Calculated properties

Crystal & Space group & System & Method & Computed band gap [eV] \\
\hline
Zr22InSb & P-6m2 & spin-paired calculation & r2SCAN & 0.00 \\
Ti9C2N4 & P-3c1 & - & HSE06 & 0.00 \\
BaCu3Sn4O12 & Im-3 & - & r2SCAN+U & 2.02 \\
RbCu3S2 & P-3m1 & - & r2SCAN+rVV10 & 1.51 \\
InVO4 & Cmcm & - & G0W0 with spin-orbit coupling & 5.36 \\
MgAl2GeN4 & I-42m & - & HSE06 & 4.71 \\
Na2O2 & Immm & - & HSE06 & 3.93 \\
Rb2AgAsS4 & P-1 & - & an optimally tuned hybrid with spin-orbit coupling & 3.64 \\
NaLaTi2O6 & Pmn21 & - & HSE06 & 3.72 \\
Mg3Zn12SnS16 & I-43m & - & evGW0 & 2.42 \\
BiTeO4 & Cc & - & r2SCAN & 3.06 \\
Ra3Bi2O8 & R-3m & - & DD-r2SCANH with spin-orbit coupling & 3.66 \\